DFT results

PtPdCoNi₃ [R3m, #160] | PBEsol | cell volume per atom: 12 A^3/atom